DFT results

Compound; Case; Theory; Remark; Initial-state In 1s binding-energy shift (relative to its element's mean in the defect-free film) [eV]; Initial-state In 1s binding-energy shift (relative to the same atom without the defect) [eV]
amorphous indium gallium zinc oxide with an atomic ratio of In:Ga:Zn = 10:1:1; "In atom (neighbours O at 2.15, 2.18, 2.20, 2.20, 2.28 and 2.32 Å; nearest metal In at 3.18 Å; 3.63 Å from the defect) at interstitial H (charge +1; as a hydroxyl; nearest metals In at 2.5 Å, In at 2.6 Å, In at 2.6 Å, In at 2.9 Å and In at 3.1 Å)"; r²SCAN; "not checked against measurements; a learned potential made the glass; without the cell's charged background, about 0.2 eV higher per unit of positive charge; with the core hole its sign may differ"; -0.04; -0.22
amorphous indium gallium zinc oxide with an atomic ratio of In:Ga:Zn = 1:1:2; "In atom (bonded to 5 O; 3.92 Å from the defect) at interstitial H (charge -1; as a hydroxyl; nearest metals Zn at 2.3 Å, Zn at 2.4 Å, In at 2.5 Å, Zn at 2.8 Å and Zn at 3.1 Å)"; r²SCAN; "not checked against measurements; a learned potential made the glass; metals trap two of the electrons, and in HSE06 such forms are almost never as stable as charge +1; without the cell's charged background, about 0.2 eV higher per unit of positive charge; with the core hole its sign may differ"; -0.11; -0.38
a-InGaZnO4; "In atom (bonded to 5 O; to 6 O without the defect; 2.42 Å from the defect) at an O vacancy (charge +2; the missing O was bonded to 1 In, 1 Ga and 2 Zn; nearest metals Zn at 2.2 Å, Zn at 2.4 Å, In at 2.4 Å, Ga at 3.0 Å and In at 3.6 Å)"; r²SCAN; "not checked against measurements; a learned potential made the glass; includes a lasting rearrangement of the glass; without the cell's charged background, about 0.2 eV higher per unit of positive charge; with the core hole its sign may differ"; 0.36; 0.23
amorphous In-Zn oxide (In:Zn = 1:1); "In atom (bonded to 6 O; 3.85 Å from the defect) at interstitial H (charge -1; as a hydroxyl; nearest metals Zn at 2.3 Å, In at 2.5 Å, In at 2.6 Å, In at 2.8 Å and In at 2.8 Å)"; r²SCAN; "not checked against measurements; a learned potential made the glass; metals trap two of the electrons, and in HSE06 such forms are almost never as stable as charge +1; includes a lasting rearrangement of the glass; without the cell's charged background, about 0.2 eV higher per unit of positive charge; with the core hole its sign may differ"; -0.10; -0.15
amorphous In-Zn oxide (In:Zn = 5:1); "In atom (bonded to 5 O; 3.27 Å from the defect) at interstitial H (charge +1; as a hydroxyl; nearest metals In at 2.5 Å, In at 2.6 Å, In at 2.7 Å, In at 2.9 Å and In at 3.0 Å)"; r²SCAN; "not checked against measurements; a learned potential made the glass; without the cell's charged background, about 0.2 eV higher per unit of positive charge; with the core hole its sign may differ"; 0.25; 0.01
a-In-Ga-O (cation ratio In:Ga = 2:1); "In atom (bonded to 6 O; 3.09 Å from the defect) at an O vacancy holding two H (charge +2; as one H on metal and a hydroxyl; the missing O was bonded to 4 In; nearest metals In at 2.1 Å, In at 2.2 Å, In at 2.3 Å, In at 2.6 Å and In at 3.6 Å)"; r²SCAN; "not checked against measurements; a learned potential made the glass; without the cell's charged background, about 0.2 eV higher per unit of positive charge; with the core hole its sign may differ"; 0.11; 0.09
amorphous indium gallium zinc oxide with an atomic ratio of In:Ga:Zn = 2:1:3; "In atom (bonded to 4 O and 1 H; to 5 O without the defect; 2.05 Å from the defect) at an O vacancy holding one H (charge -1; as H on metal; the missing O was bonded to 2 In, 1 Ga and 1 Zn; nearest metals In at 2.1 Å, Zn at 2.1 Å, Ga at 2.1 Å, In at 2.2 Å and Zn at 3.3 Å)"; r²SCAN; "not checked against measurements; a learned potential made the glass; metals trap two of the electrons, and in HSE06 such forms are almost never as stable as charge +1; includes a lasting rearrangement of the glass; without the cell's charged background, about 0.2 eV higher per unit of positive charge; with the core hole its sign may differ"; 0.38; 0.07
amorphous indium gallium zinc oxide with an atomic ratio of In:Ga:Zn = 3:1:1; "In atom (bonded to 6 O; 3.86 Å from the defect) at an O vacancy holding one H (charge +1; as H on metal; the missing O was bonded to 3 In and 1 Ga; nearest metals Ga at 2.0 Å, In at 2.3 Å, In at 2.4 Å, In at 2.5 Å and In at 2.9 Å)"; r²SCAN; "not checked against measurements; a learned potential made the glass; without the cell's charged background, about 0.2 eV higher per unit of positive charge; with the core hole its sign may differ"; -0.08; 0.16
amorphous indium gallium zinc oxide with an atomic ratio of In:Ga:Zn = 2:1:1; "In atom (bonded to 6 O; to 5 O without the defect; 3.80 Å from the defect) at interstitial H (charge -1; as H on metal; nearest metals In at 1.7 Å, In at 2.1 Å, Zn at 2.5 Å, In at 3.2 Å and In at 3.4 Å)"; r²SCAN; "not checked against measurements; a learned potential made the glass; usually not the lowest form at this charge; includes a lasting rearrangement of the glass; without the cell's charged background, about 0.2 eV higher per unit of positive charge; with the core hole its sign may differ"; -0.50; -0.19
amorphous In-Zn oxide (In:Zn = 2:1); "In atom (bonded to 6 O; 3.22 Å from the defect) at interstitial H (charge -1; as H on metal; nearest metals Zn at 1.7 Å, In at 2.0 Å, Zn at 2.7 Å, In at 2.8 Å and In at 3.2 Å)"; r²SCAN; "not checked against measurements; a learned potential made the glass; usually not the lowest form at this charge; without the cell's charged background, about 0.2 eV higher per unit of positive charge; with the core hole its sign may differ"; 0.05; 0.09
amorphous In-Ga-Zn oxide (In:Ga:Zn = 2:3:1); "In atom (bonded to 6 O; 3.78 Å from the defect) at interstitial H (charge -1; as H on metal; nearest metals In at 1.8 Å, Ga at 1.8 Å, Zn at 2.8 Å, Ga at 3.0 Å and In at 3.1 Å)"; r²SCAN; "not checked against measurements; a learned potential made the glass; usually not the lowest form at this charge; without the cell's charged background, about 0.2 eV higher per unit of positive charge; with the core hole its sign may differ"; -0.66; -0.15
amorphous In-Ga-Zn oxide (In:Ga:Zn = 4:1:1); "In atom (bonded to 5 O and 1 H; to 6 O without the defect; 2.14 Å from the defect) at an O vacancy holding two H (charge +2; as one H on metal and a hydroxyl; the missing O was bonded to 3 In and 1 Ga; nearest metals In at 2.2 Å, In at 2.2 Å, In at 2.3 Å, Ga at 2.4 Å and In at 3.1 Å)"; r²SCAN; "not checked against measurements; a learned potential made the glass; without the cell's charged background, about 0.2 eV higher per unit of positive charge; with the core hole its sign may differ"; 0.27; 0.34
amorphous indium gallium zinc oxide with an atomic ratio of In:Ga:Zn = 5:1:3; "In atom (bonded to 6 O; 2.61 Å from the defect) at interstitial H (charge +1; as a hydroxyl; nearest metals In at 2.6 Å, Zn at 2.6 Å, In at 2.6 Å, In at 2.6 Å and In at 2.7 Å)"; r²SCAN; "not checked against measurements; a learned potential made the glass; without the cell's charged background, about 0.2 eV higher per unit of positive charge; with the core hole its sign may differ"; -0.29; 0.26
a-In-Ga-O (cation ratio In:Ga = 1:1); "In atom (bonded to 5 O; to 6 O without the defect; 2.61 Å from the defect) at an O vacancy holding one H (charge -1; as H on metal; the missing O was bonded to 4 In; nearest metals In at 2.1 Å, In at 2.3 Å, In at 2.3 Å, In at 2.6 Å and Ga at 3.1 Å)"; r²SCAN; "not checked against measurements; a learned potential made the glass; it may ionize in a larger cell; metals trap two of the electrons, and in HSE06 such forms are almost never as stable as charge +1; without the cell's charged background, about 0.2 eV higher per unit of positive charge; with the core hole its sign may differ"; -0.09; 0.22
amorphous In-Ga-Zn oxide (In:Ga:Zn = 1:2:1); "In atom (bonded to 6 O; 3.58 Å from the defect) at an O vacancy holding two H (charge 0; as two H on metals; the missing O was bonded to 1 Ga and 3 Zn; nearest metals Zn at 1.7 Å, Zn at 1.9 Å, Zn at 1.9 Å, Ga at 2.4 Å and In at 3.5 Å)"; r²SCAN; "not checked against measurements; a learned potential made the glass; includes a lasting rearrangement of the glass; with the core hole its sign may differ"; -0.21; -0.08
amorphous In-Ga-Zn oxide (In:Ga:Zn = 4:2:3); "In atom (bonded to 5 O; 3.44 Å from the defect) at an O vacancy (charge 0; the missing O was bonded to 1 In, 1 Ga and 1 Zn; nearest metals In at 1.4 Å, Zn at 1.9 Å, Zn at 2.7 Å, Ga at 3.1 Å and In at 3.4 Å)"; r²SCAN; "not checked against measurements; a learned potential made the glass; with the core hole its sign may differ"; 0.12; -0.08
a-In-Ga-O (cation ratio In:Ga = 3:1); "In atom (with a share of the trapped electrons; neighbours O at 2.16, 2.26, 2.29 and 2.44 Å; nearest metal Ga at 2.71 Å; 1.89 Å from the defect) at an O vacancy (charge 0; the missing O was bonded to 1 In and 2 Ga; nearest metals Ga at 1.5 Å, In at 1.9 Å, Ga at 2.4 Å, Ga at 2.7 Å and Ga at 3.5 Å)"; r²SCAN; "not checked against measurements; a learned potential made the glass; with the core hole its sign may differ"; 0.32; 0.12
amorphous indium gallium zinc oxide with an atomic ratio of In:Ga:Zn = 3:1:2; "In atom (bonded to 5 O and 1 H; to 6 O without the defect; 1.81 Å from the defect) at an O vacancy holding one H (charge -1; as H on metal; the missing O was bonded to 2 In, 1 Ga and 1 Zn; nearest metals Ga at 1.9 Å, Zn at 1.9 Å, In at 2.1 Å, In at 2.3 Å and In at 3.7 Å)"; r²SCAN; "not checked against measurements; a learned potential made the glass; metals trap two of the electrons, and in HSE06 such forms are almost never as stable as charge +1; without the cell's charged background, about 0.2 eV higher per unit of positive charge; with the core hole its sign may differ"; 0.08; 0.21
amorphous indium gallium zinc oxide with an atomic ratio of In:Ga:Zn = 5:1:6; "In atom (bonded to 6 O; 3.92 Å from the defect) at an O vacancy (charge 0; the missing O was bonded to 1 In and 3 Zn; nearest metals In at 1.5 Å, Zn at 1.5 Å, Zn at 2.4 Å, Zn at 2.9 Å and In at 3.5 Å)"; r²SCAN; "not checked against measurements; a learned potential made the glass; it may ionize in a larger cell; with the core hole its sign may differ"; -0.51; -0.03
amorphous In-Zn oxide (In:Zn = 1:2); "In atom (bonded to 5 O; 2.75 Å from the defect) at interstitial H (charge -1; as a hydroxyl; nearest metals Zn at 2.3 Å, Zn at 2.4 Å, Zn at 2.5 Å, In at 2.8 Å and Zn at 3.0 Å)"; r²SCAN; "not checked against measurements; a learned potential made the glass; metals trap two of the electrons, and in HSE06 such forms are almost never as stable as charge +1; without the cell's charged background, about 0.2 eV higher per unit of positive charge; with the core hole its sign may differ"; 0.16; -0.07
amorphous indium gallium zinc oxide with an atomic ratio of In:Ga:Zn = 1:1:4; "In atom (bonded to 4 O; 3.43 Å from the defect) at an O vacancy (charge 0; the missing O was bonded to 4 Zn; nearest metals Zn at 1.7 Å, Zn at 1.8 Å, Zn at 2.0 Å, Zn at 2.1 Å and Zn at 2.8 Å)"; r²SCAN; "not checked against measurements; a learned potential made the glass; with the core hole its sign may differ"; -0.02; 0.01
amorphous indium gallium zinc oxide with an atomic ratio of In:Ga:Zn = 2:2:1; "In atom (bonded to 5 O; 2.66 Å from the defect) at interstitial H (charge -1; as a hydroxyl; nearest metals Zn at 2.5 Å, In at 2.7 Å, In at 2.8 Å, Ga at 2.9 Å and Zn at 2.9 Å)"; r²SCAN; "not checked against measurements; a learned potential made the glass; it may ionize in a larger cell; metals trap two of the electrons, and in HSE06 such forms are almost never as stable as charge +1; includes a lasting rearrangement of the glass; without the cell's charged background, about 0.2 eV higher per unit of positive charge; with the core hole its sign may differ"; 0.20; 0.28
a-In-Ga-O (cation ratio In:Ga = 1:2); "In atom (bonded to 5 O; 3.84 Å from the defect) at an O vacancy (charge 0; the missing O was bonded to 1 In and 2 Ga; nearest metals Ga at 1.4 Å, Ga at 2.0 Å, In at 2.1 Å, Ga at 3.4 Å and Ga at 3.4 Å)"; r²SCAN; "not checked against measurements; a learned potential made the glass; with the core hole its sign may differ"; -0.51; -0.09
amorphous indium gallium zinc oxide with an atomic ratio of In:Ga:Zn = 1:3:2; "In atom (bonded to 5 O; 3.91 Å from the defect) at interstitial H (charge -1; as a hydroxyl; nearest metals Ga at 2.4 Å, Zn at 2.5 Å, In at 3.1 Å, Ga at 3.4 Å and Zn at 3.7 Å)"; r²SCAN; "not checked against measurements; a learned potential made the glass; it may ionize in a larger cell; metals trap two of the electrons, and in HSE06 such forms are almost never as stable as charge +1; without the cell's charged background, about 0.2 eV higher per unit of positive charge; with the core hole its sign may differ"; -0.21; 0.11